We ran PBEsol ΔSCF on r²SCAN+rVV10 geometries on an Al atom (bonded to C and 2 Cl, and to O of the surface) of intact adsorbed AlMeCl2 on hydroxylated α-Al₂O₃ (0001) facet with bridge-bonded OH at a surface concentration of 15.3/nm² (adsorption density 0.73 nm⁻²) (remark: its lab check passed, but had no case like this; its calibration, in a metal, may not carry over) and found that its Al 2p3/2 BE (vs. E_vac of the adsorbate-free surface, one-point calibration to experiment) is 78.51 eV.